DFT results

(010)-oriented SnZnO₃ surface [#30], 11.7 Å film | HSE06 | VBM depth below vacuum: 6.87 eV
Sc₃Y₂ [#139] | r2SCAN | electronic DOS in a window of about ±0.2 eV centered on the Fermi energy: 1.752 states/eV per atom
fluorite-type Sn₂Pt, point defect Cu_{Pt}, 1 in 8 | r2SCAN | electronic DOS in a window of about ±0.4 eV centered on the Fermi energy: 0.326 states/eV per atom
K₂B₂Se₇ [#2], neutral point defect Seᵢ, 44-atom cell, from the pure elements | rev-vdW-DF2 (remark: doubtful: it includes the strain energy of another functional's geometry) | E_f: 0.88 eV
(010)-oriented HfSc₅N₆ surface [#12], 9.5 Å film | r2SCAN | work function φ: 2.26 eV
SnAuCo₂ [#47], under +1% of biaxial strain in the (100) plane ({110} on the underlying tetragonal axes) | PBEsol | electronic DOS in a window of about ±0.4 eV centered on the Fermi energy: 1.059 states/eV per atom | spin polarization near the Fermi level: -46.31 % | largest atomic spin magnetic moment: 0.671 μ_B
Y₂CBrCl [#1] | r²SCAN+D3(BJ) | atomic volume: 22.8 Å³/atom
4H(a)-TaSe₂, point defect Cd_{Ta} (site 3 of 3), 1 in 12 | BEEF-vdW | electronic DOS in a window of about ±0.4 eV centered on the Fermi energy: 0.618 states/eV per atom
NiS₂ [#14], freestanding sheet, 4 layers | vdW-DF3-opt2 | VBM depth below vacuum: 5.06 eV
(101̄0)-oriented MgZn2-type Ag₂K surface, 9.9 Å film | r2SCAN | electronic DOS in a window of about ±0.2 eV centered on the Fermi energy: 0.329 states/eV per atom
Pt₂Se₃Te [#156], neutral point defect V_{Pt} (site 2 of 4), 36-atom cell, from the pure elements | SevenNet-0 (machine-learned potential) (remark: doubtful: it includes the strain energy of another functional's geometry) | E_f: 1.34 eV
Mo₃YLiO₈ [#156], point defect S_{O} (next to 1 Li), 1 in 24 | LDA | calculated maximum bandgap in the neighbourhood of the Fermi energy: 1.312 eV | calculated energy separation between the highest filled and lowest empty states: 1.312 eV
(101)-oriented ThCr2Si2-type Rh₂BaAs₂ surface [#139], 7.7 Å film | WC | electronic DOS in a window of about ±0.2 eV centered on the Fermi energy: 0.306 states/eV per atom
WGe₂ [#139], point defect Cr_{Ge}, 1 in 18 | PBEsol | electronic DOS in a window of about ±0.4 eV centered on the Fermi energy: 0.325 states/eV per atom | spin polarization near the Fermi level: 20.70 % | net spin magnetisation per cell: 2.328 μ_B | largest atomic spin magnetic moment: 2.360 μ_B
V7Ge [I4/mmm], (100) surface, 6.3 Å film | r2SCAN | average nearest-neighbor distance ⟨d_NN⟩: 2.492 Å | separation of the film's two opposite outermost atomic planes: 4.300 Å | shortest interatomic distance: 2.438 Å
Sr₃Si₅ [#157], neutral point defect Heᵢ, 24-atom cell, from the pure elements | r2SCAN | E_f: 0.39 eV
In₃NiY₃Si₂ [#157], neutral point defect Yᵢ, 27-atom cell, from the pure elements | HSE06 (remark: doubtful: it includes the strain energy of another functional's geometry) | E_f: 4.32 eV
PtCo₈ [#139], neutral point defect V_{Co} (next to 10 Co and 2 Pt), 27-atom cell, Co-rich | r²SCAN+rVV10 (remark: doubtful: it includes the strain energy of another functional's geometry) | E_f: 1.65 eV
InTi₂N [#166] | r2SCAN | atomic volume: 14.3 Å³/atom
(110)-oriented MnMoNbTa surface [#216], 4.4 Å film | HSE06 (remark: doubtful) | electronic DOS in a window of about ±0.2 eV centered on the Fermi energy: 0.837 states/eV per atom
In₃P₂As [#5] | PET-OMAD-S (machine-learned potential) | formation energy from the elements: -0.20 eV per atom
Ga₃InSe₄Te₂ [#8] | PBEsol | calculated maximum bandgap in the neighbourhood of the Fermi energy: 0.465 eV | calculated energy separation between the highest filled and lowest empty states: 0.465 eV
CaGeSeO6 [P312] | PBEsol (remark: doubtful) | hole eff. mass (directional harmonic avg.): 5.513 m0
Ga₂ZnSc₃ [#164], point defect Sn_{Ga} (site 2 of 3), 1 in 12 | LDA (remark: doubtful: it includes the strain energy of another functional's geometry) | substitutional energy: 0.12 eV
GeBrAt [#156], neutral point defect V_{Ge}, 27-atom cell, from the pure elements | r²SCAN+rVV10 (remark: doubtful) | E_f: 1.31 eV
Ta₃S₅ [#1], point defect Cl_{S} (site 10 of 10), 10% Cl | LDA (VWN) (remark: doubtful) | net spin magnetisation per cell: 0.000 μ_B | largest atomic spin magnetic moment: 0.000 μ_B
β-B₃Si | r2SCAN | formation energy from the elements: -0.04 eV per atom
GeSi₈C [#44], point defect P_{Si} (site 5 of 8), 1 in 40 | GFN1-xTB (tight binding) | electronic DOS in a window of about ±0.4 eV centered on the Fermi energy: 0.168 states/eV per atom
(010)-oriented Sn₂Au₂CuAg surface [#67], 6.6 Å film | HSEsol (remark: doubtful) | work function φ: 4.48 eV
Ti₅Zr₂HfN₈ [#160] | r2SCAN | electronic DOS in a window of about ±0.4 eV centered on the Fermi energy: 0.392 states/eV per atom
AlGaAs₂ [#156], neutral point defect V_{Al} (site 3 of 3), 36-atom cell, from the pure elements | SevenNet-0 (machine-learned potential) | E_f: 2.58 eV
CsCl-type GaCo | N12 | electronic DOS in a window of about ±0.4 eV centered on the Fermi energy: 0.619 states/eV per atom